Computed values

With PET-OMat-S (machine-learned potential), we obtain for Fe2Pd2Ni3 (C2/m) a volume of 12 Å3/atom.

With r2SCAN meta-GGA, we obtain for Cu2ZnTiS2Se2 (Fmm2) a transverse wave speed cT in a polycrystalline solid of 2.135 km s⁻¹ and a Debye temperature derived from elastic moduli of 262.7 K.

Calculations on LaHfPO6 (P312) (on the lattice of LaHfSbO6) with r2SCAN meta-GGA yield an average nearest-neighbour interatomic distance of 1.910 Å and a ⟨dNN⟩ (P site, 6-fold coordination) of 1.780 Å.

Calculations on Sr2MgH6 (P-3m1) (+2% uniaxial strain along [11-20], other dimensions held) with r2SCAN meta-GGA (remark: doubtful) yield a mh* (harmonic average over directions) of 0.554 m₀.

Calculations on VN4 (P-1) with DFT-LDA (remark: not the ground state) yield a magnetic moment per atom of 0.3 μB per atom.

When Fe0.5Ni0.5 (alloy, Fm-3m) is measured, the saturation moment per atom is 1.56 μB (single crystal, 300 K, disordered, volume magnetization). With GAM, we obtain for L10 NiFe (P4/mmm) (remark: not the ground state) a magnetic moment per atom of 0.0 μB per atom.

Calculations on Cd8SeTe7 (R3m) with MACE-MPA-0 (machine-learned potential) yield a bulk modulus K of 34 GPa.

With SevenNet-l3i5 (machine-learned potential), we obtain for Ti6AgSe8 (R-3) a bulk modulus K of 41 GPa.